DFT results

At the r²SCAN level, Ni substituting for Si (site 5 of 5) in SiC in P3m1 (1 in 35) shows a net spin moment of the cell of 2 μB and a largest spin moment on one atom of 1.036 μB. At the HSE level, the Cl_O defect (next to 1 Cr) in CrIn2SbO8 in Cmmm (1 out of 16) shows a net spin moment of the cell of 3 μB and a largest spin moment on one atom of 1.726 μB. According to r2SCAN+D3(BJ), the neutral Ga_S defect (site 2 of 4) in Ga5Al3Se4S4 in P3m1 (48-site supercell) has a net spin moment of the cell of 1 μB and a largest spin moment on one atom of 0.145 μB. According to BEEF-vdW, a neutral O vacancy in a sheet of VOF3 (40-atom cell) has a net spin moment of the cell of 2 μB. According to DFT-LDA, the neutral V_As defect in NaNiAsO4 in P-1 (42-site supercell) has a net spin moment of the cell of 13 μB and a largest spin moment on one atom of 1.590 μB. At the r2SCAN+D3(BJ) level, Ga substituting for Si in SiP2O7 in P21/c (1 in 4) shows a net spin moment of the cell of 0.921 μB and a largest spin moment on one atom of 0.075 μB. At the DSH level, the Sb_S defect (site 1 of 2) in Ag2Al2S3Se in C2 (1 out of 12) shows a net spin moment of the cell of 1 μB. At the r2SCAN+D3(BJ) level, the Ge_Nb defect in niobium pentoxide in P-1 (1 out of 8) shows a net spin moment of the cell of 1 μB and a largest spin moment on one atom of 0.793 μB. At the r2SCAN+D3(BJ)-ATM level, Cu substituting for Ca in orthorhombic CaTiO3 in Pnma (1 in 8) shows a net spin moment of the cell of 1 μB and a largest spin moment on one atom of 0.661 μB. At the r²SCAN level, the neutral Ga_Sb defect (site 1 of 4) in GaAl5Sb6 in Pmm2 (48-site supercell) (remark: doubtful) shows a net spin moment of the cell of 0.250 μB and a largest spin moment on one atom of 0.043 μB. According to HSE, Fe25Ir2 in Immm (close pair) (remark: doubtful) has a net spin moment of the cell of 74.03 μB. According to HSE, the Hg_Tl defect in MgTl2CoF6 in Fm-3m (1 out of 6) has a net spin moment of the cell of 10 μB and a largest spin moment on one atom of 2.785 μB. At the AK13 level, the Rh_Al defect (4-fold site) in brownmillerite-type dicalcium aluminate (1 out of 8) shows a net spin moment of the cell of 2 μB and a largest spin moment on one atom of 1.334 μB. At the DFT-LDA level, the Bi_Mo defect (site 3 of 3) in a sheet of W2Mo3S2Se8 (1 out of 6) (remark: doubtful) shows a net spin moment of the cell of 0.922 μB and a largest spin moment on one atom of 0.396 μB. According to r2SCAN+D4, the Sb_Se defect (site 2 of 2) in LaCu2BiO2Se2 in P4mm (1 out of 8) (remark: doubtful) has a net spin moment of the cell of 0.333 μB and a largest spin moment on one atom of 0.041 μB. At the GGA-PBEsol level, the Er_Y defect in double perovskite Ba2YSbO6 (1 out of 4) shows a net spin moment of the cell of 3 μB and a largest spin moment on one atom of 2.851 μB. According to r²SCAN, the Al_Ni defect (site 1 of 2) in alpha-nickel molybdate (1 out of 4) has a net spin moment of the cell of 5 μB and a largest spin moment on one atom of 1.637 μB. At the GGA-PBEsol level, the Ni_Al defect in CaAlSiO4F in C2/c (1 out of 6) shows a net spin moment of the cell of 1 μB and a largest spin moment on one atom of 0.849 μB. According to GGA-PBEsol, the Pt_Li defect in NaLi2AsO4 in Pmn21 (12.5% Pt doping) has a net spin moment of the cell of 1 μB and a largest spin moment on one atom of 0.448 μB. At the GGA-PBEsol level, Nb substituting for Hf in K2PbHfSe4 in P2/m (1 in 4) shows a net spin moment of the cell of 1 μB and a largest spin moment on one atom of 0.643 μB. At the GGA-PBEsol level, the neutral V_Li defect in LiMgFeO3 in C2 (36-site supercell) shows a net spin moment of the cell of 1 μB and a largest spin moment on one atom of 3.725 μB. According to HSE, Sb substituting for Pb in Mg2PbMnO6 in R3 (1 in 4) has a net spin moment of the cell of 13 μB. At the PBEsol+SOC level, the Fe_Pd defect in PdSiS3 in C2/m (1 out of 6) shows a net spin moment of the cell of 3.986 μB, a largest spin moment on one atom of 3.278 μB and a largest orbital moment on one atom, in size of 0.057 μB. At the r²SCAN level, the Cd_Li defect in rubidium lithium molybdate in Cc (1 out of 4) shows a net spin moment of the cell of 1 μB and a largest spin moment on one atom of 0.158 μB.